Computed values

Task: estimate the GFN1-xTB (tight binding) result for TaW2MoS8 (tantalum tungsten molybdenum sulfide) in #25 (under +4.5% shear between [100] and [001]).
Answer: N(E) within ~0.4 eV of E_F 0.280 states/eV per atom, energy relative to the unstrained structure 7.211 meV/atom and τ 3.043 GPa

Task: estimate the DFT (LDA) result for ScAlO3 in P63/mmc.
Answer: lowest optical-branch frequency at the BZ center (negative for an imaginary mode) 136.2 cm^-1, mean electronic dielectric constant ε_∞ 4.085, isotropically averaged refractive index n(λ → ∞) 2.021 and linear birefringence (e-ray index minus o-ray index) -0.085